DFT results

1. gamma-InSe in R3m: r2SCAN+rVV10 (remark: doubtful: it includes the strain energy of another functional's geometry) relative energy E$_{rel}$ (reference: P-6m2 structure) -0.34 meV/atom
2. 6H-SiC, P63mc (form 2) before relaxation: r²SCAN (remark: doubtful: it includes the strain energy of another functional's geometry) relative energy E$_{rel}$ (reference: P-6m2 structure) -509.6 meV/atom
3. TiCo in Pm-3m: GGA-PBE (remark: doubtful: it includes the strain energy of another functional's geometry) relative energy E$_{rel}$ (reference: P-6m2 structure) -377.8 meV/atom
4. orthorhombic BeSiN2 in Pna21: GGA-PBEsol (remark: doubtful: it includes the strain energy of another functional's geometry) relative energy E$_{rel}$ (reference: P-6m2 structure) -1114 meV/atom
5. GaScN$_2$ in P3m1: GGA-PBEsol relative energy E$_{rel}$ (reference: P-6m2 structure) -45.99 meV/atom
6. ZrTiN$_2$ in P4/mmm: PET-OMAD-S (machine-learned potential) relative energy E$_{rel}$ (reference: P-6m2 structure) -46.01 meV/atom
7. GaS in P6$_3$mc: LDA (VWN) (remark: doubtful: it includes the strain energy of another functional's geometry) relative energy E$_{rel}$ (reference: P-6m2 structure) 0.06 meV/atom
8. TlSe-type InGaSe$_2$: DFT-LDA (remark: doubtful: it includes the strain energy of another functional's geometry) relative energy E$_{rel}$ (reference: P-6m2 structure) 38.07 meV/atom
9. InS in Fm-3m: PET-OMAD-S (machine-learned potential) (remark: doubtful: it includes the strain energy of another functional's geometry) relative energy E$_{rel}$ (reference: P-6m2 structure) 62.86 meV/atom
10. MgZnO$_2$ in R-3m: GGA-PBEsol relative energy E$_{rel}$ (reference: P-6m2 structure) -6.54 meV/atom
11. L10 NiFe, initial space group Cmmm: MACE-MPA-0 (machine-learned potential) relative energy E$_{rel}$ (reference: P-6m2 structure) -66.54 meV/atom
12. NiCu in Cmmm: SevenNet-l3i5 (machine-learned potential) relative energy E$_{rel}$ (reference: P-6m2 structure) 33.88 meV/atom
13. InGaN$_2$ in Pna2$_1$: LAK (remark: doubtful: it includes the strain energy of another functional's geometry) relative energy E$_{rel}$ (reference: P-6m2 structure) -319.7 meV/atom
14. c-BN: PET-MAD-S 1.6 (machine-learned potential) (remark: doubtful: it includes the strain energy of another functional's geometry) relative energy E$_{rel}$ (reference: P-6m2 structure) 47.30 meV/atom
15. CdZnS$_2$ in R3m: GGA-PBEsol relative energy E$_{rel}$ (reference: P-6m2 structure) -164.1 meV/atom
16. SrCaO$_2$ in P4/mmm: GGA-PBEsol relative energy E$_{rel}$ (reference: P-6m2 structure) -78.07 meV/atom
17. YNb in R-3m: PET-OMAD-S (machine-learned potential) relative energy E$_{rel}$ (reference: P-6m2 structure) 2.92 meV/atom
18. ScAlN$_2$ in I-42d: r²SCAN relative energy E$_{rel}$ (reference: P-6m2 structure) -33.20 meV/atom
19. B2 TiAl in Pm-3m: WC (remark: doubtful: it includes the strain energy of another functional's geometry) relative energy E$_{rel}$ (reference: P-6m2 structure) -13.99 meV/atom
20. TiTa in Pm-3m: GGA-PBEsol (remark: doubtful: it includes the strain energy of another functional's geometry) relative energy E$_{rel}$ (reference: P-6m2 structure) -49.20 meV/atom
21. CoPd in Pm-3m: MACE-MPA-0 (machine-learned potential) relative energy E$_{rel}$ (reference: P-6m2 structure) 77.13 meV/atom
22. L10 AuCu in P4/mmm: PET-OMAD-S (machine-learned potential) relative energy E$_{rel}$ (reference: P-6m2 structure) -80.92 meV/atom
23. TiV in R-3m: WC (remark: doubtful: it includes the strain energy of another functional's geometry) relative energy E$_{rel}$ (reference: P-6m2 structure) -4.53 meV/atom
24. AlN in P-6m2, started as WC type: r2SCAN+rVV10 relative energy E$_{rel}$ (reference: P-6m2 structure) 356.8 meV/atom
25. Mg$_2$Zn in P-62m: MACE-MPA-0 (machine-learned potential) relative energy E$_{rel}$ (reference: P-6m2 structure) -7.39 meV/atom
26. InGaS$_2$ in I4/mcm, input structure in space group P4/ncc: DFT-LDA (remark: doubtful: it includes the strain energy of another functional's geometry) relative energy E$_{rel}$ (reference: P-6m2 structure) -20.59 meV/atom
27. MoNbN$_2$ in P4/mmm: MACE-MPA-0 (machine-learned potential) relative energy E$_{rel}$ (reference: P-6m2 structure) 106.5 meV/atom
28. RhCo in Pm-3m: WC (remark: doubtful: it includes the strain energy of another functional's geometry) relative energy E$_{rel}$ (reference: P-6m2 structure) 143.5 meV/atom
29. delta-GaSe in P6$_3$mc: r2SCAN+rVV10 relative energy E$_{rel}$ (reference: P-6m2 structure) 0.00 meV/atom